DFT results

Compound, Symmetry, System, Method, Remark, Result
CoSi2, Fm-3m, "(111) cleavage through a layer of substitutional S on Si sites, fluorite prototype, 2.05 S/nm² or 1 per 4 primitive cells in the plane, uncharged cell, cleavage between planes with d = 1.53 Å, Si outermost on both fracture surfaces, S on the surface once the cleaved slab is relaxed", r²SCAN, -, work function Φ (of the face with S) 5.03 eV
Ti2AlC(11-20) slab, P63/mmc, "MAX-phase structure, 12.2 Å slab, relaxed in the 1×1 cell, cut between atomic planes 1.53 Å apart, with Ti, Al and C outermost on both sides", r²SCAN, may depend on the slab's thickness; r2SCAN probably overstates the clean faces' magnetism, work function Φ 3.30 eV